Computed values

According to r2SCAN molecular dynamics, the recoil ejection of H from the surface of aminated monoclinic HfO2(001), with 3.8 bridging NH2 and 3.8 bridging OH per nm² (kick along the outward normal to the H atom, which has 1 H-O bond to the surface and lies 1.39 Å below the highest atom, 1.06 nm² cell at 0 K, one trajectory after a recoil of 6.002 eV) has an E_kin,⊥ of the H atom at 1.63 fs of 4.90 eV, an E_kin,⊥ of the H atom at 3.59 fs of 2.55 eV, an E_kin,⊥ of the H atom at 6.4 fs of 0.75 eV, an E_kin,⊥ of the H atom at 13.51 fs of 0.14 eV, an E_kin,⊥ of the H atom at 23.12 fs of 0.15 eV and an E_kin,⊥ of the H atom at 32.08 fs of 0.18 eV.